Br at the coincidence interface of Cu(111) with β-Si3N4(0001), one solute atom per 0.50 nm², matched at 9:1 surface cells, rotated by 0°, Si3N4 strained by -0.3% and -0.3% by r2SCAN meta-GGA (remark: not checked against measurements; an idealized interface, with no sites tried inside the Si3N4; may not be fully relaxed; the conductor would break within itself first; the fracture surfaces are metastable; includes a transfer of charge that parted faces wouldn't have) → free-surface segregation energy of a solute from a substitutional site in bulk Cu to the Si3N4 fracture surface (negative if bound) -3.52 eV